Calculated properties

V2PdAg (C2/m) by HSE06 hybrid DFT → calculated band gap 0.00 eV
rhombohedral ordered AlP$_{0.4}$Sb$_{0.6}$ (11$\bar{2}$0) surface (No. 160), d$_{slab}$ = 8.3 Å by r2SCAN meta-GGA → calculated smallest direct gap 1.414 eV
orthorhombic Co$_2$FeSb$_2$Sc (0 1 0) surface (No. 31), d$_{slab}$ = 8.2 Å by PBEsol+DMFT → largest lasting moment of a d shell in the paramagnet 2.411 μB, largest instantaneous moment of a d shell 2.672 μB
tetragonal ordered Ge$_{0.5}$Si$_{0.5}$O$_2$ (0 0 1) surface (No. 113), d$_{slab}$ = 11.2 Å by DFT-LDA (remark: doubtful: it includes the strain energy of another functional's geometry) → surface energy 2.95 J/m2
orthorhombic ordered Zn$_{0.5}$Hg$_{0.5}$S$_{0.25}$Se$_{0.25}$Te$_{0.5}$ (No. 25) by Stillinger-Weber (force field) → volume 27.2 Å³/atom
cubic EuGePt (0 0 1) surface (No. 198), d$_{slab}$ = 6.5 Å by r2SCAN meta-GGA → net magnetic moment 2.37 μB/atom
tetragonal MoNb$_3$W$_4$ (1 1 0) surface (No. 99), d$_{slab}$ = 11.2 Å by DFT (PBEsol) → surface energy 3.05 J/m2
monoclinic ordered PbSe$_{0.5}$Te$_{0.5}$ (No. 6), point defect Sb$_{\mathrm{Te}}$ (site 3 of 3), substituted fraction x = 1/6 by DFT (PBEsol) → substitution energy 1.13 eV
rhombohedral Nb$_6$Ru$_7$ (10$\bar{1}$1) surface (No. 166), d$_{slab}$ = 13.1 Å by DFT-LDA (remark: doubtful: it includes the strain energy of another functional's geometry) → surface energy 2.95 J/m2
monoclinic IrRuY$_4$ (No. 15) by r2SCAN meta-GGA → lattice constant a 8.969 Å, lattice constant b 12.96 Å, lattice constant c 6.344 Å
rhombohedral ordered Cd$_{0.5}$Zn$_{0.5}$S$_{0.75}$Te$_{0.25}$ (No. 160) by PET-OMat-S (machine-learned potential) → lowest optical phonon at the zone centre (negative if imaginary) 27.44 cm⁻¹
C11b AlCr$_2$ (No. 139), point defect Ni$_{\mathrm{Al}}$, 11.1% Ni doping by r²SCAN+rVV10 → density of states within about 0.4 eV of the Fermi level 0.771 states/eV per atom